beta-molybdenum ditelluride, hole carriers
functional: r2SCAN + SOC
remark: The undoped crystal's own electrons and holes change the coefficient by 10 μV/K or more up to 10²⁰ per cm³ at 300 K, up to 10²¹ at 600 K and up to 10²¹ at 900 K, and the second set's often at heavier doping and lower temperature too. Those values, of which some even have their sign reversed, hang on the overlap, and on giving electrons and holes the same relaxation time. r2SCAN can close a real gap. HSE06 gives these bands no gap
Seebeck coefficient S at T = 900 K and doping concentration 1e+18 cm⁻³: -4 μV K⁻¹
Seebeck coefficient S at T = 900 K and doping concentration 1e+19 cm⁻³: -3 μV K⁻¹
Seebeck coefficient S at T = 900 K and doping concentration 1e+20 cm⁻³: 6 μV K⁻¹
Seebeck coefficient S at T = 900 K and doping concentration 1e+21 cm⁻³: 72 μV K⁻¹

spinel magnesium scandium selenide, electrons as charge carriers
functional: HSE06 + SOC
Seebeck coefficient S at T = 900 K and doping concentration 1e+18 cm⁻³: -569 μV K⁻¹
Seebeck coefficient S at T = 900 K and doping concentration 1e+19 cm⁻³: -373 μV K⁻¹
Seebeck coefficient S at T = 900 K and doping concentration 1e+20 cm⁻³: -202 μV K⁻¹
Seebeck coefficient S at T = 900 K and doping concentration 1e+21 cm⁻³: -109 μV K⁻¹

rhombohedral MoTeO6 [R-3], hole carriers
functional: HSE06 + SOC
Seebeck coefficient S at T = 900 K and doping concentration 1e+18 cm⁻³: 855 μV K⁻¹
Seebeck coefficient S at T = 900 K and doping concentration 1e+19 cm⁻³: 657 μV K⁻¹
Seebeck coefficient S at T = 900 K and doping concentration 1e+20 cm⁻³: 459 μV K⁻¹
Seebeck coefficient S at T = 900 K and doping concentration 1e+21 cm⁻³: 262 μV K⁻¹

Rb2Zn3S4 [Ibam], holes
functional: HSE06 + SOC
Seebeck coefficient S at T = 900 K and doping concentration 1e+18 cm⁻³: 814 μV K⁻¹
Seebeck coefficient S at T = 900 K and doping concentration 1e+19 cm⁻³: 616 μV K⁻¹
Seebeck coefficient S at T = 900 K and doping concentration 1e+20 cm⁻³: 418 μV K⁻¹
Seebeck coefficient S at T = 900 K and doping concentration 1e+21 cm⁻³: 220 μV K⁻¹

monoclinic Sn3SeS3 [P21/m], hole carriers
functional: r2SCAN + SOC
remark: The undoped crystal's own electrons and holes change the coefficient by 10 μV/K or more up to 10¹⁹ per cm³ at 300 K, up to 10²⁰ at 600 K and up to 10²⁰ at 900 K, and the second set's often at heavier doping and lower temperature too. Those values, of which some even have their sign reversed, hang on the overlap, and on giving electrons and holes the same relaxation time. r2SCAN can close a real gap. HSE06 gives these bands a gap of 0.20 eV
Seebeck coefficient S at T = 900 K and doping concentration 1e+18 cm⁻³: -10 μV K⁻¹
Seebeck coefficient S at T = 900 K and doping concentration 1e+19 cm⁻³: -3 μV K⁻¹
Seebeck coefficient S at T = 900 K and doping concentration 1e+20 cm⁻³: 51 μV K⁻¹
Seebeck coefficient S at T = 900 K and doping concentration 1e+21 cm⁻³: 38 μV K⁻¹

La2GaAlO6 [C2/m], holes
functional: HSE06 + SOC
Seebeck coefficient S at T = 900 K and doping concentration 1e+18 cm⁻³: 868 μV K⁻¹
Seebeck coefficient S at T = 900 K and doping concentration 1e+19 cm⁻³: 670 μV K⁻¹
Seebeck coefficient S at T = 900 K and doping concentration 1e+20 cm⁻³: 472 μV K⁻¹
Seebeck coefficient S at T = 900 K and doping concentration 1e+21 cm⁻³: 275 μV K⁻¹

cubic cobalt triantimonide [Im-3], hole carriers
functional: HSE06 + SOC
Seebeck coefficient S at T = 900 K and doping concentration 1e+18 cm⁻³: 300 μV K⁻¹
Seebeck coefficient S at T = 900 K and doping concentration 1e+19 cm⁻³: 255 μV K⁻¹
Seebeck coefficient S at T = 900 K and doping concentration 1e+20 cm⁻³: 168 μV K⁻¹

titanite-type CaGe2O5 [C2/c], electrons as charge carriers
functional: r2SCAN + SOC
Seebeck coefficient S at T = 900 K and doping concentration 1e+18 cm⁻³: -506 μV K⁻¹
Seebeck coefficient S at T = 900 K and doping concentration 1e+19 cm⁻³: -310 μV K⁻¹
Seebeck coefficient S at T = 900 K and doping concentration 1e+20 cm⁻³: -134 μV K⁻¹

hexagonal La2Si3O9 [P63/m], hole carriers
functional: r2SCAN + SOC
Seebeck coefficient S at T = 900 K and doping concentration 1e+18 cm⁻³: 792 μV K⁻¹
Seebeck coefficient S at T = 900 K and doping concentration 1e+19 cm⁻³: 593 μV K⁻¹
Seebeck coefficient S at T = 900 K and doping concentration 1e+20 cm⁻³: 395 μV K⁻¹
Seebeck coefficient S at T = 900 K and doping concentration 1e+21 cm⁻³: 195 μV K⁻¹

tetragonal LaB2C2 [P4/mbm], electrons as charge carriers
functional: r2SCAN + SOC
remark: The undoped crystal's own electrons and holes change the coefficient by 10 μV/K or more up to 10²¹ per cm³ at 300 K, up to 10²¹ at 600 K and up to 10²¹ at 900 K, and the second set's often at heavier doping and lower temperature too. Those values hang on the overlap, and on giving electrons and holes the same relaxation time. r2SCAN can close a real gap
Seebeck coefficient S at T = 900 K and doping concentration 1e+18 cm⁻³: -11 μV K⁻¹
Seebeck coefficient S at T = 900 K and doping concentration 1e+19 cm⁻³: -11 μV K⁻¹
Seebeck coefficient S at T = 900 K and doping concentration 1e+20 cm⁻³: -11 μV K⁻¹
Seebeck coefficient S at T = 900 K and doping concentration 1e+21 cm⁻³: -11 μV K⁻¹

rhombohedral silver aluminium sulfide [R-3m], hole carriers
functional: HSE06 + SOC
Seebeck coefficient S at T = 900 K and doping concentration 1e+18 cm⁻³: 758 μV K⁻¹
Seebeck coefficient S at T = 900 K and doping concentration 1e+19 cm⁻³: 560 μV K⁻¹
Seebeck coefficient S at T = 900 K and doping concentration 1e+20 cm⁻³: 362 μV K⁻¹
Seebeck coefficient S at T = 900 K and doping concentration 1e+21 cm⁻³: 175 μV K⁻¹

triclinic Ba2B10O17 [P-1], hole carriers
functional: HSE06 + SOC
remark: The holes are so heavy that they may hop rather than move in bands, which the calculation assumes
Seebeck coefficient S at T = 900 K and doping concentration 1e+18 cm⁻³: 787 μV K⁻¹
Seebeck coefficient S at T = 900 K and doping concentration 1e+19 cm⁻³: 588 μV K⁻¹
Seebeck coefficient S at T = 900 K and doping concentration 1e+20 cm⁻³: 390 μV K⁻¹
Seebeck coefficient S at T = 900 K and doping concentration 1e+21 cm⁻³: 191 μV K⁻¹